crystal	case	functional	remark	result
amorphous In-Ga-Zn oxide (In:Ga:Zn = 1:3:6)	O vacancy holding one H (charge 0; as H on metal; the missing O was bonded to 1 In, 1 Ga and 2 Zn; nearest metals Zn at 1.7 Å, Zn at 1.9 Å, Ga at 2.2 Å, In at 2.3 Å and Zn at 2.8 Å)	r²SCAN	not checked against measurements; a learned potential made the glass; it may ionize in a larger cell; this form is never the stable one in HSE06	standard deviation of the whole ESR pattern from In, Ga and H hyperfine splittings 20.2 mT; standard deviation of the whole ESR pattern from In, Ga and H hyperfine splittings (without the nucleus that adds most) 12.4 mT; participation ratio of the spin (as a share of a cell of about 150 atoms) 0.076
amorphous multicomponent oxide with In, Ga and Zn cations in a mole ratio of 1:3:2	O vacancy (charge +1; the missing O was bonded to 2 Ga and 2 Zn; nearest metals Zn at 1.4 Å, Ga at 1.8 Å, Zn at 2.3 Å, Ga at 2.3 Å and Ga at 3.4 Å)	LAK on r²SCAN geometries	not checked against measurements; a learned potential made the glass; this form is never the stable one in HSE06	standard deviation of the whole ESR pattern from In, Ga and H hyperfine splittings 95.3 mT; standard deviation of the whole ESR pattern from In, Ga and H hyperfine splittings (without the nucleus that adds most) 4.8 mT; participation ratio of the spin (as a share of a cell of about 170 atoms) 0.039
InGaZnO$_4$ in a low-density amorphous state at 4.75 g/cm³	O vacancy (charge +1; the missing O was bonded to 2 In and 1 Ga; nearest metals Ga at 1.7 Å, In at 2.3 Å, In at 2.3 Å, Ga at 3.3 Å and Zn at 3.3 Å)	LAK on r²SCAN geometries	not checked against measurements; a learned potential made the glass; this form is never the stable one in HSE06	standard deviation of the whole ESR pattern from In, Ga and H hyperfine splittings 92.6 mT; standard deviation of the whole ESR pattern from In, Ga and H hyperfine splittings (without the nucleus that adds most) 43.1 mT; participation ratio of the spin (as a share of a cell of about 170 atoms) 0.046
a-GaZnO (Ga:Zn = 1:5)	interstitial H (charge 0; as H on metal; nearest metals Zn at 1.7 Å, Zn at 1.8 Å, Zn at 3.1 Å, Zn at 3.3 Å and Ga at 3.3 Å)	LAK on r²SCAN geometries	not checked against measurements; a learned potential made the glass; the structure isn't a minimum in HSE06; this form is never the stable one in HSE06	standard deviation of the whole ESR pattern from In, Ga and H hyperfine splittings 4.9 mT; standard deviation of the whole ESR pattern from In, Ga and H hyperfine splittings (without the nucleus that adds most) 0.6 mT; participation ratio of the spin (as a share of a cell of about 150 atoms) 0.103